Computed values

Q: What does transition-state theory on ωB97M-V//r2SCAN+rVV10 give for the reaction O-H* + HfCl4 → O-HfCl3* + HCl at a full inhibitor layer of dichlorodimethylsilane (bound by SiMe2Cl2 + H* → SiC2H6Cl* + HCl; 3.3 per nm²) on OH-terminated amorphous HfO2 (6.7 OH nm⁻²) (in-plane cell area 1.19 nm², pressure of the gas 10 Pa) (remark: not checked against measurements; one patch of a glass that a learned potential made; with estimated vibrations)?
A: The lg(r_net / s⁻¹) per site, competing pathways excluded, T = 150 °C is -15.0, the lg(r_net / s⁻¹) per site, competing pathways excluded, T = 250 °C is -12.4 and the lg(r_net / s⁻¹) per site, competing pathways excluded, T = 350 °C is -10.6.